[r2SCAN] HoAlO3 in Pnma: bulk elastic modulus = 216 GPa
[r2SCAN] Ge1 K2 Te4 Zn1 in I-42m, #121: bulk elastic modulus = 20 GPa